DFT results

Task: estimate the r2SCAN result for NiPtW (I4mm, No. 107).
Answer: energy of formation -0.12 eV/atom

Task: estimate the rev-vdW-DF2 result for Zn3ScAlS6 (R3m) (remark: doubtful: it includes the strain energy of another functional's geometry).
Answer: energy of formation -1.09 eV/atom

Task: estimate the PBEsol result for YBO2S (Cmc21, No. 36).
Answer: energy of formation -2.59 eV/atom

Task: estimate the PET-OMat-S (machine-learned potential) result for SnGaAgSe4 (I-4, No. 82).
Answer: energy of formation -0.41 eV/atom